Simulation summary

TASK predicts that V4CrMn (No. 123) (biaxially strained by +2.4% in the (100) plane) has a theoretical bandgap energy of 0.00 eV. PBEsol+D3 predicts that SnTe2 (P21/c) has a theoretical bandgap energy of 0.35 eV. rev-vdW-DF2 predicts that monoclinic WO3 (P21/c) has a theoretical bandgap energy of 1.43 eV. In experiments on WO3 (P21/c), the band gap is 2.79 eV (monoclinic I (γ-WO3), powder, sheet-like crystals, mainly {002} facets). HSE06+D3 predicts that bismuth selenobromide (No. 11) (lattice parameters set to BiSeCl values) has a theoretical bandgap energy of 1.78 eV. Measurements on unstrained BiSeBr (Pnma) find an optical gap of 1.5 eV (light polarised E parallel to c).